Calculated properties

I2PdSe6 (No. 2), freestanding sheet, thickness of 3 layers | r²SCAN+D3(BJ)-ATM | ionization energy: 5.7 eV
CeSF (P4/nmm), (001) surface, 13.8 Å film | HSE | ionization energy: 6.6 eV
(100)-oriented CuInTe2 surface (No. 31), 4.4 Å thin film | GGA-PBEsol | ionization energy: 4.9 eV
(010)-oriented Te surface (No. 19), 12.7 Å thin film | HSE | ionization energy: 4.8 eV; vs experiment: Te (P3121): ionisation energy = 4.9 eV (sum of gap and electron affinity)
(10-10)-oriented FHK2 surface (No. 166), 6.7 Å thin film | DFT-LDA | ionization energy: 3.3 eV
AsCuSe2, (100)-oriented slab, slab thickness of about 8 Å, indexed in the ordered cell, As atoms nearest the surface replaced with Sb | DFT-LDA | ionization energy: 4.9 eV
(010)-oriented ClF2GeRb surface (No. 11), 15.0 Å thin film | GGA-PBEsol | ionization energy: 5.7 eV
LaPbO2Cl (P21/m), (010) surface, 8.2 Å film | mTASK | ionization energy: 5.0 eV
Mo2S3Te (No. 26), freestanding sheet, 1 monolayer | HSE (remark: doubtful) | ionization energy: 6.5 eV
Pb3Sn2SeTe4 (I4/mmm), (110) surface, 12.6 Å film | GGA-PBEsol | ionization energy: 4.2 eV
(110)-oriented SeTeZn2 surface (No. 122), 14.5 Å thin film | WC | ionization energy: 5.4 eV
tolovkite (IrSbS) (P213), (001) surface, 12.1 Å film | HSE | ionization energy: 5.3 eV
Hf4ZrS4Se6, sheet | HSE | ionization energy: 6.4 eV
CoGeTe (Pbca), (001) surface, 11.0 Å film | HISS+SOC | ionization energy: 5.5 eV
Sc2Zr2O7 (C2/m), (010) surface, 8.9 Å film | HSE12 | ionization energy: 8.2 eV
(100)-oriented KP surface (No. 19), 6.0 Å thin film | MS-PBEl | ionization energy: 2.6 eV
(001)-oriented Br2CsIn surface (No. 15), 16.7 Å thin film | optB86b-vdW | ionization energy: 4.6 eV
(010)-oriented Rh2O3(II)-type Ga2O3 surface, 7.5 Å thin film | GGA-PBEsol | ionization energy: 6.6 eV
(010)-oriented NiO6V2 surface (No. 38), 10.7 Å thin film | r²SCAN+rVV10 | ionization energy: 7.5 eV
Ag2SnTiS4 (Pmn21), (010) surface, 13.1 Å film | MVS | ionization energy: 5.8 eV
(100)-oriented KCO2H surface (No. 63), 5.8 Å thin film | GGA-PBEsol | ionization energy: 7.0 eV
(010)-oriented AsGaInP surface (No. 25), 10.2 Å thin film | HISS | ionization energy: 5.5 eV
CuBiS2 (Fdd2), (100) surface, 7.6 Å film | HSE | ionization energy: 4.7 eV
(010)-oriented AlAuS2 surface (No. 13), 14.1 Å thin film | DFT-LDA | ionization energy: 5.6 eV
Rb2K2BeAs2, (11-20) film, about 8 Å thick (on the ordered crystal's own axes), with Zn for the outermost Be | SOGGA | ionization energy: 2.7 eV
LiO2Cl, S substituting for Cl in a sheet, 1 in 8 | GGA-PBEsol (remark: doubtful) | ionization energy: 4.3 eV
(10-11)-oriented F6Mn2Sr surface (No. 162), 7.0 Å thin film | GGA-PBEsol | ionization energy: 4.4 eV
(100)-oriented KRbS surface (No. 62), 12.2 Å thin film | N12-SX | ionization energy: 2.9 eV
(010)-oriented CdMgS2 surface (No. 8), 10.2 Å thin film | revTPSS | ionization energy: 6.2 eV
β-TaNO (P21/c), (110) surface, 3.5 Å film | r²SCAN | ionization energy: 5.9 eV
HfSSe, sheet | rev-vdW-DF2 | ionization energy: 6.0 eV
(100)-oriented Pb4Se5Sn surface (No. 12), 18.6 Å thin film | GGA-PBEsol | ionization energy: 4.3 eV